Calculated properties

| formula | symmetry | method | remark | formation energy [eV/atom] |
|---|---|---|---|---|
| Cu2Se3SnTeZn | #8 | r²SCAN+SOC | doubtful: it includes the strain energy of another functional's geometry | -0.41 |